Computed values

Crystal, Symmetry, Case, Theory, Remark, Result
"free-standing Hf0.5Zr0.5O2 slab (parent phase: monoclinic P21/c, orientation: (-111), cation layers: 6)", -, "Hf and Zr in alternate planes, bare, doped with 1 Mg for Hf and 1 O vacancy per 44 Å² cell, dopants in the second cation layer", one-shot HSE06 on r²SCAN+rVV10 orbitals and geometries, not checked against measurements; includes a move of the O vacancy to the surface, "energy of solution of Mg from B1 MgO, releasing monoclinic HfO2 1.242 eV per Mg"
non-crystalline HfSiO4, -, "reaction Hf-O + CH3OH → Hf-OCH3 + H-O of one molecule with one Hf-O bond, mean over 3 typical bonds", rev-vdW-DF2 on r²SCAN+rVV10 geometries, the same calculation in r2SCAN+rVV10 missed its lab check on reaction energies; a learned potential made the glass; the search is unsure in glasses with a metal; at some sites the attacked bond doesn't fully break, ΔEr with respect to the isolated gas molecule and the empty glass host (exothermic if < 0) 0.83 eV
interstitial Cl in amorphous In-Zn oxide (In:Zn = 1:3), -, "at a site where it rests at charge -1 as a chloride ion, with Cl bonded to Zn at 2.43 Å, Zn at 2.71 Å, Zn at 2.72 Å, In at 2.79 Å, Fermi level at the conduction band minimum, against ½Cl2", DD-PBE0, a learned potential made the glass; not checked against measurements; one site in one model; includes a lasting rearrangement of the glass, E^f (q = -1) -0.51 eV
ZnO, -, "arsenic substituting for oxygen (As_O), net spin 2 μB at charge +1 and 1 μB at charge 0", HSE06, -, configuration coordinate displacement ΔQ for the +1/0 transition 2.80 amu^½ Å; ΔR_max between charge states +1 and 0 0.21 Å
lone S atom on a substrate-free monolayer of hexagonal BN with one vacant B site, -, -, transition-state theory on r²SCAN+rVV10, "not checked against measurements; only between two bound sites, not for getting free; leaving the opening costs more; rough, by a factor of ten or more; no tunnelling", "common logarithm of the rate per second of passage over the barrier through the sheet, from where it lands, at 25 °C -32.4; log10 A in s⁻¹, penetration from the landing site, 25 °C 12.9; common logarithm of the rate per second of passage over the barrier through the sheet, from where it lands, at 400 °C -7.2; log10 A in s⁻¹, penetration from the landing site, 400 °C 12.9"
rutile GeO2 (P42/mnm) with Sb on 4.17% of the Ge sites (1.5×10²¹ cm⁻³), -, "periodic array of neutral dopants, at the undoped r2SCAN lattice, no spin-orbit coupling", r²SCAN, the same calculation in HSE06 missed its lab check, optical band gap widening of the undoped host with the same number of electrons in the rigid-band model 1.523 eV; optical effective mass of the undoped host in the rigid-band approximation at the same electron concentration 0.492 m₀; unscreened free-carrier plasma energy from rigid filling of the undoped host's conduction bands to the same electron concentration 2.05 eV
rutile-structured SnO2 (110) surface without adsorbates, -, "etch step CF4(g) → CF3 (on 1 O) + F (on 1 Sn) (CF4 breaking its C-F bond), 1.29 nm² cell", r²SCAN+rVV10, sensitive to the slab's thickness, scissile F–C bond length in the transition structure 2.22 Å; lower-bound value of the transition structure's imaginary frequency 220 cm⁻¹
(110) surface of germanium with every outermost atom terminated by a single hydrogen atom, -, "etch step (*Ge)(*GeH)2Ge• + ClF3(g) → (*Ge)(*GeH)2GeF + ClF2(g) (the dangling bond taking F from ClF3), 1.36 nm² cell", r²SCAN+rVV10, "its k-points omit Γ, so the gap may be too wide", E_HOMO − E_vac of the slab before reaction -4.88 eV; vacuum-aligned LUMO level of the starting slab -4.07 eV
clean Ru(0001), -, "C atom (bonded to H, 2 C and Mo, and to Ru of the surface; C-C 1.43 Å, C-Mo 2.38 Å, C-surface Ru 2.49 Å) of intact adsorbed Mo(C6H6)2, coverage 0.99 per nm²", RPBE ΔSCF on r²SCAN+rVV10 geometries, "not checked against measurements; partly dissociated, with a bond stretched by over 18%; at best metastable, as a reacted form is lower", "core-level C 1s binding-energy shift (relative to C bonded to H, 2 C and Mo in gaseous Mo(C6H6)2, after adding the adsorbate-free surface's work function) -0.42 eV"
fivefold site of GaF3(01-12), -, "reaction Ga(acnac)3* → Ga vacancy + Ga(acnac)3(g) (acnac = 4-iminopent-2-en-2-olate) at a top Ga atom (originally bonded to 5 F), 2.01 nm² cell", r²SCAN+rVV10, not checked against measurements; a state may be metastable, desorption energy (E_des) of the etch product 4.47 eV
NH2NH adsorbed on Mo(110) precovered with 2.3 acac per nm², -, "1.75 nm² cell, acac: acetylacetonate", rev-vdW-DF2, this method missed its lab check on clean surfaces; the layer has a lower arrangement that the search missed, ΔE_form (ref. NH3(g) and H2(g)) 0.04 eV
alpha-Al2O3, R-3c, "Ca on Al's site next to Hf on Al's site, charge -1, spin 1/2, about C3 symmetry, nucleus: Al with 6 O at 1.85 to 1.98 Å, 5.12 Å from the atom with the most spin, mean of 3 alike", HSE06, the isotropic part lacks core polarization, a_iso(²⁷Al) 1.81 MHz; ²⁷Al dipolar hyperfine coupling b (A∥ = a_iso + 2b) 0.20 MHz
"InMe3 adsorbed on AlN(0001), with three F for every four top Al atoms", -, "coverage 1.00 per nm², intact", RPBE-D3//r²SCAN+rVV10, "not checked against measurements; partly dissociated, with a bond stretched by over 18%; the slab has an unscreened polarization field; at best metastable, as a reacted form is lower in r2SCAN+rVV10; a bond of the surface opens", "energy of adsorption, negative when adsorption is favorable -2.15 eV"
interstitial O in amorphous In-Zn oxide (In:Zn = 2:1), -, "at a site where it rests at charge 0 as a peroxide ion, with O bonded to Zn at 2.02 Å, In at 2.31 Å, and O bonded to In at 2.12 Å, Zn at 2.15 Å, Zn at 2.16 Å", HSE06 (relaxed in HSE06), "a learned potential made the glass; not checked against measurements, and a related check on crystals missed; one site in one model; includes a lasting rearrangement of the glass; a lower form of another sort isn't counted", Ec − ε(−/2−) 1.01 eV; ε(−/2−) − Ev 0.89 eV
NiSi2, Fm-3m, "F trapped at a vacancy of Si, F next to 1 Si and 1 Ni, including the vacancy's formation, F taken from F2 gas, removed Si referred to the pure element", r²SCAN+rVV10 on rescaled r²SCAN geometries, not checked against measurements, heat of solution without zero-point correction -1.24 eV; solution energy with zero-point vibrational energy (ZPVE) evaluated at the r2SCAN level -1.21 eV
hexagonal La2O3, -, "strontium-yttrium pair (Sr_La–Y_La), charge -1", r²SCAN, such values missed their lab check, "initial-state O 1s BE shift vs. pristine bulk (one atom, 4.5 Å from defect center) -0.19 eV"
reaction SiH3N(CH3)2* → N(CH3)2* + SiH3* on Si-terminated tetragonal WSi2(112) precovered with 14.5 F per nm², -, 1.24 nm² cell, harmonic transition-state theory on RPBE//rev-vdW-DF2, "the surface itself rearranges; the layer rearranges into a higher form than its reference, and a lower one may exist; the layer has a lower arrangement that the search missed; the barrier may be too high, as the path starts above the reactants' lowest state; may include a further rebuilding of the surface; may be too fast, as any rise to the separated fragments isn't counted; the reactant is unbound in this method, so this means little", log10(kf/s⁻¹) at 200 °C -17.6; log10(kf/s⁻¹) at 300 °C -12.1; log10(kf/s⁻¹) at 400 °C -8.3
Mo3Al, Pm-3n, "Pt dissolved, rich limits set by the pure elements or spontaneous vacancies, ignoring other compounds", PBEsol on r²SCAN geometries, the same calculation in r2SCAN missed its lab check; this route is in doubt, "equilibrium activation energy Q for diffusion via Mo vacancies in the Mo-rich limit, measured from its lowest-energy site 6.50 eV; equilibrium activation energy Q for diffusion via Mo vacancies in the Al-rich limit, measured from its lowest-energy site 5.48 eV"
the gas-phase reaction MoCl6 + NH3 → MoCl5(NH2) + HCl, -, -, transition-state theory on ωB97M(2)//PBE0-D3(BJ), not checked against measurements; the barrier from the reactants' complex may be much higher, "lg(k′/s⁻¹) at 300 °C and 100 Pa coreactant partial pressure, pseudo-first-order -2.1; lg(k′/s⁻¹) at 400 °C and 100 Pa coreactant partial pressure, pseudo-first-order -1.3"
bare RuAl(110), -, "C atom (bonded to 3 H and Pt; one of 2 alike) of intact adsorbed Pt(MeCp)Me3, coverage 1.00 per nm²", r²SCAN on r²SCAN+rVV10 geometries, "partly dissociated, with a bond stretched by over 18%; at best metastable, as a reacted form is lower", "Bader atomic charge q(C) in the electronic ground state -0.16 e; final-state partial charge on C from Bader analysis, including the charge of the core hole -1.09 e; Bader electron gain ΔN of the adsorbate in response to core ionization (overestimates the transferred charge) 0.69"
gas-phase dissociation BMe2(OPh) → BMe2 + OPh, -, -, r²SCAN-D4//ωB97X-D3(BJ), not checked against measurements, 0 K bond dissociation energy 4.71 eV
SiC, P6_3mc, "Li interstitial at the C core of the vacancy-type Frank partial, 4H polytype, Burgers vector 1/4[0001], line along ⟨11-20⟩, fault plane (0001), lowest core structure found, one defect per 12.3 Å of line", r²SCAN, this method missed its lab check in Si, "Eb to the dislocation (Eb > 0 attractive), EF − E_VBM = 0.57 eV 1.27 eV; Eb to the dislocation (Eb > 0 attractive), EF − E_VBM = 1.74 eV 2.16 eV"
clean Cu(111), -, "band of the C-C stretch of CH bonded to two C and Ru (the higher in wavenumber of 2 such; 2 modes per cell) at the reacting site after the step RuCp2 → Ru(C5H5)* + C5H5*, 0.9 nm² cell", r²SCAN+rVV10, the product may have lower forms, average bond length for the stretching mode 1.432 Å; axial component of the bond's Cartesian interatomic force constant 27.7 eV/Å²
GaAs, -, "rhodium in an interstitial position (Rh_i), net spin 2 μB at charge +1 and 1 μB at charge 0", r²SCAN + one-dimensional multiphonon theory with HSE06 coupling, "from an extrapolated curve; other routes probably dominate; such values missed their lab check badly, and real capture can be far faster", "direct non-radiative multiphonon capture cross-section for holes at room temperature, defect initially in charge state 0 9.6e-17 cm²"
ordered Mg0.75Cd0.25Te, P-43m, "hydrogen in an interstitial position (H_i), an ordered alloy", HSE06, "a lower state may be missing; spin-orbit coupling matters here, and is left out; the host's gap may be too narrow", ε(+/−) − Ev 1.44 eV; Ec − ε(+/−) 1.31 eV
"rearranged form of amorphous HfO2 with F, then modified (added HF: 0.8 per nm²)", -, "recoil ejection of H from the surface, kick along the outward normal to the H atom, which has 1 H-O bond to the surface and lies 2.64 Å below the highest atom, 1.19 nm² cell at 0 K, one trajectory after a recoil of 7.959 eV", r²SCAN molecular dynamics, a learned potential made the glass, E⊥(H) at t = 16.8 fs 0.52 eV; E⊥(H) at t = 23.24 fs 0.27 eV; E⊥(H) at t = 29.98 fs 0.25 eV
wurtzite CdS (P63mc) with In on 2.78% of the Cd sites (5.5×10²⁰ cm⁻³), -, "periodic array of neutral dopants, at the undoped r2SCAN+rVV10 lattice, no spin-orbit coupling", HSE06 on r²SCAN geometries, this method missed its lab check, computed change in Eg with doping (host-like valence edge to host-like conduction edge) -0.122 eV
Si, -, "titanium in an interstitial position (Ti_i), charge 0, spin 1, about C3v symmetry, nucleus: Si with 4 Si at 2.33 to 2.36 Å, 4.8 Å from the atom with the most spin, mean of 3 alike", DD-PBE0 on HSE06 geometries, the ground state is unsure; the isotropic part lacks core polarization, ²⁹Si Fermi contact term -14.6 MHz; A_dip(²⁹Si) (A∥ = A_iso + 2A_dip) -0.52 MHz
zinc-blende Si0.5Ge0.5, -, "gold substituting for silicon (Au_Si), an ordered alloy, net spin 1 μB at charge 0 and 0 μB at charge -1", HSE06, the spin is unsure; such values missed their lab check, "Franck–Condon relaxation energy in charge state 0 after a vertical transition from charge state -1 0.10 eV; Huang–Rhys factor in charge state 0, starting from the geometry of charge state -1 7.5; effective vibrational quantum ħΩ at charge 0 along the generalized coordinate Q between charge states 0 and -1 14 meV; Franck–Condon relaxation energy in charge state -1 after a vertical transition from charge state 0 0.12 eV; Huang–Rhys factor in charge state -1, starting from the geometry of charge state 0 8.2; effective vibrational quantum ħΩ at charge -1 along the generalized coordinate Q between charge states 0 and -1 14 meV"
the gas-phase silylation HfI4 + SiH2Cl2 → Hf(SiHCl2)I3 + HI, -, -, transition-state theory with Eckart tunneling on PW6B95-D3(BJ)//ωB97X-D3(BJ), not checked against measurements, log10 of the high-pressure-limit rate constant (cm³ molecule⁻¹ s⁻¹) at 100 °C -36.5; log10 of the high-pressure-limit rate constant (cm³ molecule⁻¹ s⁻¹) at 200 °C -31.8; log10 of the high-pressure-limit rate constant (cm³ molecule⁻¹ s⁻¹) at 300 °C -28.7; log10 of the high-pressure-limit rate constant (cm³ molecule⁻¹ s⁻¹) at 400 °C -26.5
hydrogenated a-Si containing 10 atomic percent hydrogen (represented by H12Si108), -, "one Xe atom, at one cell's bottleneck, in a ring of 11 Si atoms, centred 2.19 Å from the nearest atom of the undisturbed glass, closest contact Xe to Si 2.90 Å", rev-vdW-DF2 on r²SCAN+rVV10 geometries, not checked against measurements; a learned potential made the glass; bonds of the glass change; a lower path may be missing, "ETS − E_gas for permeation (TS: highest point of the easiest path through the glass, gas: free-gas reference state) 5.71 eV; diffusion barrier (highest point on the lowest-barrier path through the glass, relative to the lowest-energy site) 5.79 eV"
"HfO2:Y (Pca2₁, 12.5% cation-site substitution, 3.12% of O sites vacant for charge balance)", -, "(001) film at -2% biaxial strain, one quasi-random Hf28Y4O62 cell", r²SCAN+rVV10, -, mean net Bader charge of Y 2.24 e; mean net Bader charge of Hf 2.72 e; mean net Bader charge of O -1.37 e